Within ωB97M-V//ωB97X-D3(BJ), the gas-phase reaction IrH(PF3)2⁻ → Ir(PF3)2⁻ + H (remark: not checked against measurements) is found to have a dissociation energy D_0 of 2.69 eV.
the gas-phase dissociation GaCl2(NMe3)⁺ → GaCl2⁺ + NMe3 was studied in ωB97M-V//ωB97X-D3(BJ) (remark: not checked against measurements), where its dissociation energy D_0 equals 3.03 eV.
Within ωB97M-V//ωB97X-D3(BJ), gas-phase cleavage of B(NH2)3⁺ into B(NH2)2 and NH2 with charge retention on NH2 (remark: not checked against measurements) is found to have a dissociation energy D_0 of 7.55 eV.
Within ωB97M-V//ωB97X-D3(BJ), the gas-phase dissociation VO(OMe)2⁻ → VO(OMe) + OCH3⁻ (remark: not checked against measurements; unsure, as CCSD(T) disagrees) is found to have a dissociation energy D_0 of 3.90 eV.
the gas-phase dissociation NEtMe⁺ (rearranged) → CH3CH2NCH2⁺ + H (parent molecule: ethylmethylaminyl radical) was studied in ωB97M-V//ωB97X-D3(BJ) (remark: not checked against measurements), where its dissociation energy D_0 equals 5.12 eV.
Within ωB97M-V//ωB97X-D3(BJ), the gas-phase dissociation ZrF2(OH)⁻ → ZrF(OH)⁻ + F (remark: not checked against measurements) is found to have a dissociation energy D_0 of 6.82 eV.
Within ωB97M-V//ωB97X-D3(BJ), the dissociation of InHBr2⁻ into InHBr and Br⁻ in the gas phase (remark: not checked against measurements) is found to have a dissociation energy D_0 of 1.89 eV.
Within ωB97M-V//ωB97X-D3(BJ), the gas-phase dissociation Hf(MeCp)(NMe2)2⁻ → Hf(MeCp)(NMe2)⁻ + NMe2 (remark: not checked against measurements; more diffuse functions might bind the anion more) is found to have a dissociation energy D_0 of 3.63 eV.
the gas-phase dissociation ZnEt2(AsH3)⁺ → ZnEt2⁺ + AsH3 was studied in ωB97M-V//ωB97X-D3(BJ) (remark: not checked against measurements), where its dissociation energy D_0 equals 0.68 eV.
the gas-phase dissociation ZrFCl⁻ → ZrF + Cl⁻ was studied in ωB97M-V//ωB97X-D3(BJ) (remark: not checked against measurements; a ground state's spin is unsure), where its dissociation energy D_0 equals 2.87 eV.
Rh(OAc)2⁺ → Rh(OAc)⁺ + OAc (gas phase) was studied in ωB97M-V//ωB97X-D3(BJ) (remark: not checked against measurements; a ground state's spin is unsure), where its dissociation energy D_0 equals 3.28 eV.
WCl4(OH)⁺ → WCl4⁺ + OH (gas phase) was studied in ωB97M-V//ωB97X-D3(BJ) (remark: not checked against measurements), where its dissociation energy D_0 equals 3.15 eV.